{"compound": "InGaZnO₄ (amorphous)", "system": "O atom (bonded to 1 In, 1 Ga and 1 Zn; 2.94 Å from the defect) at an O vacancy holding one H (charge +1; as H on metal; the missing O was bonded to 2 In, 1 Ga and 1 Zn; nearest metals Ga at 1.7 Å, In at 2.4 Å, Zn at 2.6 Å, In at 2.8 Å and Zn at 3.2 Å)", "method": "LAK on r²SCAN geometries", "remark": "such values missed their lab check; a learned potential made the glass", "quadrupole coupling C_Q of ¹⁷O [MHz]": 5.37}